With r2SCAN, we obtain for ZrMo3N6 in P63/mcm a formation energy of -0.75 eV/atom.

With r2SCAN, we obtain for fcc zirconium a net magnetization of 0.00 μB per atom.

Calculations on BaSr3In2O6Cl2 in Pm with r2SCAN+rVV10 yield a net magnetization of 0.00 μB per atom.

With the study of adsorption in BEEF-vdW (on RPBE's structures), we obtain for the (001) surface plane of SrRh in I41/amd (slab: large) a standard deviation of the hydrogen adsorption energy over the BEEF-vdW ensemble of 0.07 eV, a σ(E_ads) of CH3 from the BEEF-vdW ensemble of 0.12 eV and a σ_BEEF-vdW(ΔE_ads(H) − ΔE_ads(CH3)) of 0.08 eV.

Calculations on the (010) surface of Ni8Al2Si in Cmmm with r2SCAN yield a vacuum work function of 4.58 eV.

With r2SCAN+rVV10, we obtain for Cs6SbTe5O11F7 in P-1 an E_ST(h⁺) of 1.51 eV and a STH level depth of 3.28 eV.

Calculations on Sc2MgN in R-3m with r2SCAN yield a mean atomic volume of 17.7 Å³ per atom.

With r2SCAN+D4, we obtain for lutetium tritelluride in P-1 a mean atomic volume of 33.9 Å³ per atom.

Calculations on IrPd21Ge8Te6 in Cm with r2SCAN yield a formation energy of -0.43 eV/atom.

With HSE06, we obtain for Ba7CuFe8As16O44 in Pm (remark: the magnetic order is undecided) a net magnetization of 0.01 μB per atom.

Calculations on the (20-25) surface plane of Mg6Ni13Rh3Si7 in R3m (no spin) with r2SCAN yield a γ_surf of 1.88 J/m².

With r2SCAN, we obtain for the (320) surface plane of HgZn2Si3As6 in Pna21 a γ_surf of 0.58 J/m².

Calculations on Bi2O2S in I4/mmm with HSE06 yield a calculated minimum direct band gap of 2.36 eV.

Calculations on OsPt2Sb2As2Te2 in Pca21 (start: HSE06) with GW (G0W0 from HSE06) yield a calculated energy band gap of 0.24 eV.

Calculations on CsBiO2 in R-3 with r2SCAN+rVV10 yield a mean atomic volume of 23.5 Å³ per atom.

Calculations on CaMnP4O12 in C2/c with a search for hops corrected in HSE06 (with a learned potential, which alone relaxed some or all structures) yield a HSE06 3D percolation barrier for interstitial H migration of 0.79 eV.